First-principles data

According to GGA-PBEsol, the (100) facet of Ba2CuO3 in Immm, #71 (7.6 Å thick film) has a mean distance to the nearest neighbour of 2.121 Å, a distance between the film's outermost nuclei of 6.004 Å and a shortest distance between two atoms of 1.908 Å.
At the DFT-LDA level, the (010) surface of TiMo in Cmme (6.8 Å film) shows a mean distance to the nearest neighbour of 2.572 Å, a distance between the film's outermost nuclei of 4.484 Å and a shortest distance between two atoms of 2.542 Å.